an O vacancy in amorphous Ga-Zn oxide (Ga:Zn = 1:1), 162-atom sample no. 4; HSE06 + transition-state theory with r²SCAN prefactors (remark: a learned potential made the glass; not checked against measurements; corrected for the glass's own relaxation); trap-limited defect diffusivity at 100 °C as log10(D in cm²/s), E<sub>F</sub> at the CBM, trapping in charge state 0: -28.8; trap-limited defect diffusivity at 200 °C as log10(D in cm²/s), E<sub>F</sub> at the CBM, trapping in charge state 0: -22.8; trap-limited defect diffusivity at 300 °C as log10(D in cm²/s), E<sub>F</sub> at the CBM, trapping in charge state 0: -18.8; trap-limited defect diffusivity at 400 °C as log10(D in cm²/s), E<sub>F</sub> at the CBM, trapping in charge state 0: -16.1
amorphous In-Ga oxide (In:Ga = 1:1), In atom (bonded to 5 O; 2.94 Å from the defect) at interstitial H (charge -1; as a hydroxyl; nearest metals Ga at 2.4 Å, Ga at 2.4 Å, Ga at 2.6 Å, In at 2.9 Å and In at 3.1 Å); r²SCAN (remark: not checked against measurements; a learned potential made the glass; it may ionize in a larger cell; metals trap two of the electrons, and in HSE06 such forms are almost never as stable as charge +1; includes a lasting rearrangement of the glass; without the cell's charged background, about 0.2 eV higher per unit of positive charge; with the core hole its sign may differ); In 1s XPS binding energy shift (initial-state approximation) referenced to the mean of all In sites in the defect-free film: 0.41 eV; initial-state ΔBE(In 1s) vs. the same atom without the defect: 0.22 eV